Calculated properties

Task: estimate the PBEsol result for Ca4As2BrI (R-3m, No. 166).
Answer: theoretical smallest direct gap 1.671 eV

Task: estimate the HSE06 result for BaMgTe2 (R-3m).
Answer: theoretical electronic band gap 2.13 eV

Task: estimate the PBEsol result for Al2GaInSb4 (I-4, No. 82) (remark: doubtful).
Answer: static ε_r 16.3

Q: What does PET-OMAD-S+D3(BJ) (machine-learned potential) give for BiSbS2Te (Cm) (remark: doubtful: the cell and its end members may not have kept one structure)?
A: The mixing energy relative to Bi2S2Te and Sb2S2Te in the R3m structure is -1.433 meV atom⁻¹.

Task: estimate the PET-OMat-S (machine-learned potential) result for Al4Pd2Zn (Cmmm, No. 65).
Answer: Hill shear modulus 37.52 GPa, Young's modulus E in the Hill approximation 101.2 GPa, Hill-averaged Poisson ratio 0.349, aggregate compressional wave velocity V_P 5.299 km/s, transverse elastic wave velocity in the polycrystal 2.552 km/s and Debye temperature from elastic constants 339.7 K

Q: What does PBEsol give for MoRbTeO6 (P312, No. 149) (+1% uniaxial strain along [0001])?
A: The average volume per atom is 17.1 Å³ per atom.

Q: What does HSE06 give for In3AlSbAs3 (Pm)?
A: The highest phonon frequency at q = 0 for the cell used in the calculation is 346.1 cm-1 and the mixing energy relative to In3AlAs4 and In3AlSb4 in the Pmm2 structure is 16.22 meV atom⁻¹.

Task: estimate the WC result for ordered Sr1.75Ca0.25As (R3m, No. 160) (on the lattice of Sr7CaP4).
Answer: theoretical electronic band gap 0.00 eV